Tc2Al3 (P-3m1): theory against experiment

Density: calculated: r²SCAN+rVV10 5.61 g/cm³; r²SCAN 5.58 g/cm³ | lab: 6.022 g/cm³ (X-ray)